Calculated properties

According to DFT (r2SCAN), CoWSi (Ama2) (remark: the magnetic order is undecided) has a net magnetic moment μ of 0.05 Bohr magnetons per atom.
At the DFT (r2SCAN) level, ordered Cs0.5Na0.5O (Pmmn) shows a net magnetic moment μ of 0.00 Bohr magnetons per atom.
According to DFT (r2SCAN), Na4CO4 (I-42m) has a net magnetic moment μ of 0.00 Bohr magnetons per atom.
According to DFT (PBE), LaBr (Pm-3m) has a net magnetic moment μ of 0.00 Bohr magnetons per atom.
At the r2SCAN+U+rVV10 level, TiFeO3 (Cc) shows a net magnetic moment μ of 0.00 Bohr magnetons per atom.
At the DFT (r2SCAN) level, FeSi2 (Fm-3m) shows a net magnetic moment μ of 0.00 Bohr magnetons per atom.
According to rev-vdW-DF2, YErLi2Te4 (R-3m) (remark: 4f moments left out) has a net magnetic moment μ of 0.00 Bohr magnetons per atom.
According to DFT (PBE), C15 Pt2Nd (remark: 4f moments left out) has a net magnetic moment μ of 0.00 Bohr magnetons per atom. As measured, it has a saturation moment per atom of 0.703 μB.
According to DFT (r2SCAN), BaBe2B2O6 (C2/c) has a net magnetic moment μ of 0.00 Bohr magnetons per atom.
According to DFT (r2SCAN), AlLa3I3 (Pm-3m) has a net magnetic moment μ of 0.00 Bohr magnetons per atom.
According to DFT (r2SCAN), YP3O9 (P-6c2) has a net magnetic moment μ of 0.00 Bohr magnetons per atom.
At the DFT (r2SCAN) level, MgLi2GeO4 (P2/c) shows a net magnetic moment μ of 0.00 Bohr magnetons per atom.
According to DFT (PBEsol), A15 IrTi3 has a net magnetic moment μ of 0.00 Bohr magnetons per atom.
At the DFT (r2SCAN) level, CdBaLi2As2 (P3m1) shows a net magnetic moment μ of 0.00 Bohr magnetons per atom.
At the DFT (r2SCAN) level, Ba2ScNbO6 (R-3m) shows a net magnetic moment μ of 0.00 Bohr magnetons per atom.
At the DFT (r2SCAN) level, VMg2O3 (C2/m) shows a net magnetic moment μ of 0.00 Bohr magnetons per atom.
According to r2SCAN+rVV10, Cs3TaS4 (Cmc21) has a net magnetic moment μ of 0.00 Bohr magnetons per atom.
According to r2SCAN+U, CoF4 (Cmce) has a net magnetic moment μ of 1.00 Bohr magnetons per atom.
At the DFT (PBE) level, full-Heusler SnCo2Sc shows a net magnetic moment μ of 0.26 Bohr magnetons per atom. Experiment gives it a saturation moment per atom of 0.255 μB (at 4.2 or 5 K).
At the DFT (r2SCAN) level, AgCsF2 (R-3m) shows a net magnetic moment μ of 0.00 Bohr magnetons per atom.
At the DFT (r2SCAN) level, Lu2O5S (P-1) shows a net magnetic moment μ of 0.00 Bohr magnetons per atom.
According to r2SCAN+U+rVV10, TiRbCl4 (Cmcm) has a net magnetic moment μ of 0.00 Bohr magnetons per atom.
At the r2SCAN+rVV10 level, KH2AsO4 (I4cm) shows a net magnetic moment μ of 0.00 Bohr magnetons per atom.
According to DFT (PBE), Sb2B4O9 (P1) has a net magnetic moment μ of 0.00 Bohr magnetons per atom.